First-principles data

We ran r2SCAN+SOC on Cu6As2PS7 (P1) (close pair) and found that its density of states within about 0.4 eV of the Fermi energy is 0.290 states/eV per atom.
We ran r2SCAN meta-GGA on MgGa12 (Im-3) and found that its density of states within about 0.4 eV of the Fermi energy is 0.351 states/eV per atom.
We ran HSE06 hybrid DFT on AgSn2Sb3 (Cc, monoclinic) and found that its density of states within about 0.4 eV of the Fermi energy is 0.083 states/eV per atom.
When the Pt_Co defect (next to 7 Si) in Ru3Co5Si8 (R3, rhombohedral) (1/10 substitution) is calculated with GGA-PBEsol (remark: doubtful: the average over energy may be far from the value at the Fermi level itself, and can even change the other way), the density of states within about 0.4 eV of the Fermi energy is 0.565 states/eV per atom.
We ran GGA-PBEsol on Sc3NiAu2 (P-3m1, trigonal) and found that its density of states within about 0.4 eV of the Fermi energy is 0.782 states/eV per atom.
We ran GGA-PBEsol on Ge substituting for C (site 1 of 2) in Ta4AlC3 (P63/mmc) (16.7% Ge) and found that its density of states within about 0.4 eV of the Fermi energy is 0.438 states/eV per atom.
We ran GGA-PBEsol on Ba3InO (Pm-3m, cubic) and found that its density of states within about 0.4 eV of the Fermi energy is 0.785 states/eV per atom, its VRH shear modulus G is 17.52 GPa, its E_Hill is 45.30 GPa, its C11 is 57.12 GPa, its C12 is 26.00 GPa and its C44 is 18.97 GPa.
We ran r2SCAN meta-GGA on Sr2AuAg3Al4 (P-4m2, tetragonal) and found that its density of states within about 0.4 eV of the Fermi energy is 0.457 states/eV per atom.
When Sc2TaCo3 (P4/mmm, tetragonal) is calculated with optPBE-vdW, the density of states within about 0.4 eV of the Fermi energy is 0.826 states/eV per atom, the spin polarization near EF is 6.34 % and the largest single-site spin moment (m_max) is 0.720 μ_B.
When the Va_Ni× defect in Hf3Fe2Ni (P4/mmm, tetragonal) (cell size N_atoms = 24) is calculated with GGA-PBEsol, the density of states within about 0.4 eV of the Fermi energy is 0.761 states/eV per atom.
We ran HSE06 hybrid DFT on RhPd3As8 (R-3, rhombohedral) and found that its density of states within about 0.4 eV of the Fermi energy is 0.272 states/eV per atom.
When the Se_Mo× defect (next to 5 Se and 1 Te) in Ta2Mo2Se7Te (Pm, monoclinic) (cell size N_atoms = 24) is calculated with MS-PBEl, the density of states within about 0.4 eV of the Fermi energy is 0.419 states/eV per atom.
When Ca substituting for Pt in L10 CoPt (P4/mmm) (1 in 16) is calculated with HSE06 hybrid DFT, the density of states within about 0.4 eV of the Fermi energy is 0.328 states/eV per atom, the spin polarization near EF is -41.64 %, the total magnetic moment per cell is 41.73 μ_B and the largest single-site spin moment (m_max) is 2.465 μ_B.
When a neutral Hf vacancy (site 3 of 3) in Hf3Zr2CN4 (R3m) (30-atom cell) is calculated with r2SCAN+D3(BJ)-ATM, the density of states within about 0.4 eV of the Fermi energy is 0.208 states/eV per atom.
We ran vdW-DF-C09 on the Ir_W× defect (site 3 of 5) in W5MoIr5Cu (Pm, monoclinic) (cell size N_atoms = 24) and found that its density of states within about 0.4 eV of the Fermi energy is 0.620 states/eV per atom.
When the In_Ti× defect in TiIn3 (I4/mmm, tetragonal) (cell size N_atoms = 36) is calculated with HISS, the density of states within about 0.4 eV of the Fermi energy is 0.336 states/eV per atom.
We ran GGA-PBEsol on CuHg3Co4S8 (R-3m, rhombohedral) and found that its density of states within about 0.4 eV of the Fermi energy is 0.440 states/eV per atom.
When In2Sb2SeTe5 (Cm) is calculated with DFT-LDA, the density of states within about 0.4 eV of the Fermi energy is 0.221 states/eV per atom.
We ran GGA-PBEsol on the Hf_Ca defect in SrCaAg3 (Cmcm, orthorhombic) (1/6 substitution) and found that its density of states within about 0.4 eV of the Fermi energy is 0.498 states/eV per atom.
We ran vdW-DF3-opt2 on the Be_Si defect in B20 NiSi (P213, cubic) (Be doping level: 25%) and found that its density of states within about 0.4 eV of the Fermi energy is 0.315 states/eV per atom.
When the Co_Pd defect in MnFe5Pd2 (Cmmm, orthorhombic) (1/8 substitution) is calculated with r2SCAN meta-GGA, the density of states within about 0.4 eV of the Fermi energy is 0.634 states/eV per atom, the spin polarization near EF is -57.53 %, the total magnetic moment per cell is 77.53 μ_B and the largest single-site spin moment (m_max) is 3.833 μ_B.
When YTaN2 (R-3m, rhombohedral) is calculated with r2SCAN meta-GGA, the density of states within about 0.4 eV of the Fermi energy is 0.322 states/eV per atom.
When Rh substituting for Co in HfCo2B2 (I4/mmm) (10% Rh) is calculated with TM, the density of states within about 0.4 eV of the Fermi energy is 0.422 states/eV per atom.
When the Zr_Pt defect in L12 CrPt3 (Pm-3m, cubic) (1/24 substitution) is calculated with r2SCAN meta-GGA, the density of states within about 0.4 eV of the Fermi energy is 0.981 states/eV per atom, the spin polarization near EF is 51.99 % and the largest single-site spin moment (m_max) is 3.284 μ_B.